Calculated properties

When the H–Mg complex (H_i–Mg_Hf) in monoclinic HfO2 (net magnetization 1 μB (q = 0), 0 μB (q = -1)) is calculated with r2SCAN meta-GGA (remark: one charge is never the lowest (negative U); this method missed its lab check), the transition level above valence band (0/-1) is 0.08 eV and the transition level below conduction band (0/-1) is 4.51 eV.

We ran DD-r2SCAN on the nitrogen–vacancy centre (VC–NC) in cubic C in Fd-3m (net magnetization 2 μB (q = -1), 1 μB (q = -2)) and found that its transition level above valence band (-1/-2) is 5.08 eV and its transition level below conduction band (-1/-2) is 0.51 eV.

We ran r2SCAN with HSE06 band edges on As on Zn's site in zinc-blende ZnS in F-43m (remark: a charge may not be stable; an unsure finite-size correction; the host's gap may be too narrow) and found that its transition level above valence band (+3/+2) is 0.00 eV and its transition level below conduction band (+3/+2) is 3.37 eV.

We ran G₀W₀@r2SCAN + r2SCAN relaxation energies on an interstitial Au atom (Au_i) in rutile MgF2 in P4_2/mnm (remark: a lower state may be missing; spin-orbit coupling matters here, and is left out; less sure for a partly filled d or f shell; an unsure finite-size correction; the carriers may be the host's own; a charge may not be stable; the host's gap may be too narrow; the guest may have taken a host atom's site; not converged with the cell's size; not checked against measurements) and found that its transition level above valence band (+3/+2) is 2.21 eV.

We ran DD-RSH-CAM on a Cd atom occupying an Al lattice site (CdAl) in cubic Al8SbAs7 in F-43m (ordered-alloy host, Wyckoff position 16e, coordinated by 3 As and 1 Sb (mean bond length 2.49 Å)) (remark: this method missed its lab check) and found that its transition level above valence band (0/-1) is 0.83 eV and its transition level below conduction band (0/-1) is 0.95 eV.

We ran HSE06 hybrid DFT on an interstitial Zn atom (Zn_i) in MgAl2O4 spinel (remark: a lower state may be missing; a charge may not be stable; the host's gap may be too narrow; this method missed its lab check) and found that its transition level above valence band (0/-2) is 6.95 eV and its transition level below conduction band (0/-2) is 0.23 eV.

We ran G₀W₀@r2SCAN + r2SCAN relaxation energies on an interstitial Cu atom (Cu_i) in ordered inverse spinel Zn2SnO4 in P4_122 (remark: a lower state may be missing; less sure for a partly filled d or f shell; the host's gap may be too narrow; not converged with the cell's size; not checked against measurements) and found that its transition level above valence band (+2/+1) is 2.14 eV.

We ran HSE06 hybrid DFT on Au on Si's site next to Sb on Si's site in diamond cubic Si in Fd-3m (in its lowest form at each charge) (remark: the spin is unsure) and found that its transition level above valence band (0/-1) is 0.79 eV, its pressure coefficient of the transition level's height above the valence band (0/-1) is 5 meV/GPa and its pressure coefficient of the transition level's depth below the conduction band (0/-1) is -23 meV/GPa.

When Sc on Ce's site in ceria (CeO2) in Fm-3m (net spin 1 μB at charge 0 and 0 μB at charge -1) is calculated with HISS (remark: the host itself traps this carrier about as well; this method missed its lab check), the transition level above valence band (0/-1) is 1.22 eV and the transition level below conduction band (0/-1) is 3.06 eV.

When Mg on In's site in bixbyite In2O3 in Ia-3 (on the In site with 6 O neighbours at a mean 2.19 Å, net spin 1 μB at charge 0 and 0 μB at charge -1, in a metastable form at charge -1) is calculated with HISS (remark: the same atoms are lower as another defect; this method missed its lab check), the transition level above valence band (0/-1) is 1.26 eV and the transition level below conduction band (0/-1) is 2.29 eV.

When Ni on In's site in InAlP2 in P-4m2 is calculated with HSE06 hybrid DFT (remark: less sure for a partly filled d or f shell; this method missed its lab check), the transition level above valence band (0/-1) is 0.38 eV, the transition level below conduction band (0/-1) is 1.89 eV, the transition level above valence band (-1/-2) is 1.90 eV and the transition level below conduction band (-1/-2) is 0.36 eV.

When Na on In's site in zinc-blende InP in F-43m (net spin 0 μB at charge 0 and 1 μB at charge -1) is calculated with r2SCAN meta-GGA (remark: the spin is unsure; one charge would lose its carrier to a band; this method missed its lab check), the transition level above valence band (0/-1) is -0.10 eV and the transition level below conduction band (0/-1) is 1.13 eV.

When an extra Rh atom in amorphous sp²-bonded BN (mean over cells' lowest sites) is calculated with HSE06 on r2SCAN geometries (remark: not checked against measurements; the glass is a bond-switching model; the guest binds to a flaw of the glass in some cells), the transition level above valence band (+2/+1) is 0.17 eV, the transition level above valence band (+1/0) is 1.34 eV and the transition level above valence band (0/-1) is 2.26 eV.

When substitutional Ir (IrGe) in diamond-cubic Ge (charge-state-specific ground-state geometry) is calculated with DD-r2SCAN (remark: the spin is unsure), the transition level above valence band (0/-1) is 0.53 eV, the pressure coefficient of the transition level's height above the valence band (0/-1) is 1 meV/GPa and the pressure coefficient of the transition level's depth below the conduction band (0/-1) is 48 meV/GPa.

We ran r2SCAN with HSE06 band edges on a C atom occupying an O lattice site (CO) in alpha-Al2O3 in R-3c (remark: an unsure finite-size correction; the carriers may be the host's own; a charge may not be stable; the host's gap may be too narrow) and found that its transition level above valence band (+5/+4) is 0.72 eV and its transition level below conduction band (+5/+4) is 7.39 eV.

We ran r2SCAN with HSE06 band edges + a polaron self-interaction correction on K on Ca's site in CaF2 in Fm-3m (remark: the host's gap may be too narrow; this method missed its lab check) and found that its transition level above valence band (0/-1) is 2.44 eV and its transition level below conduction band (0/-1) is 7.00 eV.

We ran HISS on an Os atom occupying a Cd lattice site (OsCd) in zincblende CdTe (net magnetization 0 μB (q = +2), 1 μB (q = +1)) (remark: this method missed its lab check) and found that its transition level above valence band (+2/+1) is 0.43 eV and its transition level below conduction band (+2/+1) is 1.42 eV.

We ran dielectric-dependent range-separated hybrid r2SCAN on (Al_MoV_S) pair in suspended monolayer 2H-MoS2 (remark: a charge is only barely stable; such values missed their lab check) and found that its transition level above valence band (-1/-2) is 2.68 eV, its transition level below conduction band (-1/-2) is 0.07 eV and its transition level relative to the vacuum level (-1/-2) is -3.98 eV.

When an Er atom occupying an Al lattice site (ErAl) in rhombohedral perovskite LaAlO3 is calculated with r2SCAN with HSE06 band edges + a polaron self-interaction correction (remark: r2SCAN misplaces the host's 4f levels; the host's gap may be too narrow), the transition level above valence band (+1/0) is 0.65 eV and the transition level below conduction band (+1/0) is 4.67 eV.

When As_Se defect in a free-standing 1T-HfSe2 monolayer is calculated with rev-vdW-DF2 (remark: a shallow level, mostly set by the cell's size; depends on the cell's size; one charge is never the lowest in HSE06 (negative U); such values missed their lab check), the transition level above valence band (0/-1) is 0.21 eV, the transition level below conduction band (0/-1) is 0.36 eV and the transition level relative to the vacuum level (0/-1) is -5.48 eV.

We ran r2SCAN+rVV10 with HSE06 band edges on Na on Al's site in Al4Sb3As in P-43m (an ordered alloy) (remark: not converged with the cell's size; spin-orbit coupling matters here, and is left out) and found that its transition level above valence band (0/-1) is 0.37 eV and its transition level below conduction band (0/-1) is 1.05 eV.

When Pt on In's site in InAl3P4 in P-43m (an ordered alloy) is calculated with HSE06 hybrid DFT (remark: spin-orbit coupling matters here, and is left out; less sure for a partly filled d or f shell; the host's gap may be too narrow), the transition level above valence band (+1/0) is 0.55 eV, the transition level below conduction band (+1/0) is 1.85 eV, the transition level above valence band (0/-1) is 1.35 eV, the transition level below conduction band (0/-1) is 1.05 eV, the transition level above valence band (-1/-2) is 1.86 eV and the transition level below conduction band (-1/-2) is 0.54 eV.

When an interstitial Y in 42% H a-SiC:H (averaged over the lowest-energy site in each cell) is calculated with DD-PBE0 on r2SCAN geometries (remark: not checked against measurements; the glass is a bond-switching model; charge or spin leaves the guest in some cells), the transition level above valence band (+1/0) is 2.56 eV.

When Co_Zr defect in a free-standing 1T-ZrSe2 monolayer is calculated with HSE06 hybrid DFT (remark: a charge is only barely stable; such values missed their lab check), the transition level above valence band (-1/-2) is 0.59 eV, the transition level below conduction band (-1/-2) is 0.61 eV and the transition level relative to the vacuum level (-1/-2) is -5.58 eV.